orthorhombic Hf0.5Zr0.5O2 between TiN(111) electrodes with 5.6 more O per nm², O atom (bonded to 2 Zr at 2.13 to 2.16 Å and 2 Hf at 2.17 to 2.22 Å; 2.9 Å from the defect's centre; 4.3 Å into the orthorhombic Hf0.5Zr0.5O2 from the electrode's outer plane that the polarization points towards) at C on O's site (1.4 Å outside the electrode's outer plane that the polarization points towards) in a stack by r²SCAN ΔSCF (remark: atoms' shifts narrowly missed their lab check; one small model of the interface; the oxide has a head-to-head domain wall; the oxide's binding energies are probably too high) -> core-level O 1s binding energy (from the Fermi level, calibrated to one measured line) 531.64 eV
amorphous In-Ga-Zn oxide (In:Ga:Zn = 1:3:6), O atom (bonded to 4 Zn; 3.28 Å from the defect) at interstitial H (charge +1; as a hydroxyl; nearest metals Zn at 2.5 Å, Zn at 2.5 Å, In at 2.7 Å, Ga at 2.9 Å and Zn at 3.0 Å) by r2SCAN meta-GGA (remark: such values missed their lab check; a learned potential made the glass; the structure isn't a minimum in HSE06) -> quadrupole coupling C_Q of ¹⁷O -2.44 MHz, field-gradient asymmetry η 0.44